First-principles data

Calculations on cubic Co₃Ni (Pm3̄m) (double counting: fixed, bands: pbesol, kelvin: 600) with PBEsol+DMFT at 600 K with a fixed double counting yield a magnetic ions' share of the states at the poorer edge of the gap by DMFT, taken as 0 if there is no gap or a wide band sets it of 0.00 % and a mean lasting moment of the Co atoms by DMFT of 0.88 μB. Calculations on tetragonal Au₂Ti (I4/mmm) (double counting: fixed, kelvin: 600) with r²SCAN+DMFT at 600 K with a fixed double counting yield a magnetic ions' share of the states at the poorer edge of the gap by DMFT, taken as 0 if there is no gap or a wide band sets it of 0.00 %.